First-principles data

We ran MGGAC on Pd₂Nb in Immm (uniaxial [100] strain of +1%) and found that its N(E) within ~0.2 eV of E_F is 0.593 states/eV per atom and its Fermi velocity averaged over the Fermi surface is 5.509 10⁵ m/s.
When NiAuP in P4/nmm is calculated with MACE-MPA-0 (machine-learned potential), the E_f is -0.1 eV per atom.
When Ge₃SeTe₂ in Pmmn (under biaxial strain of +1% in the (100) plane) is calculated with HSE06, the d_max from Ge to its first coordination shell is 3.266 Å and the ε_⊥ (normal to the (100) plane) is -0.320 %.
We ran MACE-MPA-0 (machine-learned potential) on La₆As₂P₃Te in C2/m and found that its bulk modulus B is 66 GPa.
When AuMgBaSi₂ in I-4m2 is calculated with r²SCAN, the theoretical electronic band gap is 0.0 eV.
When Al₂Ni in Fm-3m is calculated with HSE06, the N(E) within ~0.2 eV of E_F is 0.333 states/eV per atom and the Fermi velocity averaged over the Fermi surface is 11.78 10⁵ m/s.
We ran SevenNet-l3i5 (machine-learned potential) on TaLa₃Se₇ in Cmcm and found that its polycrystalline shear modulus in the Voigt-Reuss-Hill approximation is 15.17 GPa, its VRH Young's modulus is 40.30 GPa, its Voigt-Reuss-Hill Poisson ratio ν_VRH is 0.329, its longitudinal sound velocity v_l (polycrystalline) is 3.121 km/s, its aggregate shear-wave velocity V_S is 1.577 km/s and its Debye temperature from elastic wave velocities is 172.4 K.
We ran r2SCAN+rVV10 on CoTeCl in P2₁/m and found that its density ρ is 5.707 g cm⁻³, its average nearest-neighbor distance is 2.395 Å, its lattice parameter along the a axis is 5.867 Å, its b is 3.515 Å, its unit-cell edge length c is 6.268 Å and its angle between the a and c axes of the conventional cell is 91.77 °.
We ran MACE-MPA-0 (machine-learned potential) on IrCr₂ in Fd-3m and found that its E_f is -0.1 eV per atom.
We ran HSE06 on Sr3Lu2O5Te in P4/mmm and found that its density ρ is 6.508 g cm⁻³, its average nearest-neighbor distance is 2.427 Å, its lattice parameter along the a axis is 4.303 Å, its unit-cell edge length c is 11.30 Å and its mean distance d_avg of the 5 nearest atoms from the Lu site is 2.150 Å.
We ran PBEsol+U+D3(BJ)-ATM on PuF₃ in P6₃/mmc and found that its largest local magnetic moment (spin contribution) is 4.415 μ_B.
When HgZn₂MgSe₄ in Aem2 is calculated with PBEsol, the m_h* (harmonic average over directions) is 0.201 m0 and the relative energy vs. I-4 ordering is 0.717 meV per atom.
When ordered Fe₅Al₀.₅Ga₂.₅ in Immm is calculated with PET-OMat-S (machine-learned potential), the volume is 12 Å3/atom.
We ran vdW-DF-cx on TaBAsO in P4/nmm and found that its theoretical electronic band gap is 0.0 eV.
We ran HSE06 on TaAsP in P2/c (+1.6% axial strain along [010] at fixed cross-section) and found that its theoretical electronic band gap is 0.0 eV.
When Sr₂Pd₄As₃Bi in P-4m2 is calculated with PET-MAD-S 1.6 (machine-learned potential), the E_f is -0.8 eV per atom.
We ran PBEsol on LiAuF2 in R-3m and found that its C13 is 38.13 GPa, its C33 is 225.9 GPa, its C44 is 8.24 GPa and its Voigt-Reuss-Hill Poisson ratio ν_VRH is 0.351.
We ran r²SCAN on Sn₂Au₃Ni₆Pd in P-3m1 and found that its N(E) within ~0.4 eV of E_F is 0.710 states/eV per atom.
When C₄Cl₆ in C2/m (pressure: 3 GPa) is calculated with vdW-DF3-opt1, the theoretical lowest direct bandgap is 3.476 eV.
We ran B1WC on NbNaS₂ in P-6m2 (under biaxial strain of -3% in the (0001) plane) and found that its theoretical lowest direct bandgap is 2.298 eV.
When Li8SnGeO8 in Amm2 is calculated with PBEsol+D3(BJ), the average electron effective mass is 0.58 m0.
We ran HSE06 on GaRuMg in Amm2 and found that its theoretical electronic band gap is 0.0 eV.
When Zr2PdSi2 in Immm (at 6 GPa) is calculated with CHGNet 0.3.0 (machine-learned potential), the volume is 17 Å3/atom.
We ran PBEsol on SnAg₂SiTe₄ in P1 (uniaxial [010] strain of +1.5%) (remark: doubtful: the gap is so narrow that the bands may be crossed or inverted) and found that its theoretical lowest direct bandgap is 0.396 eV.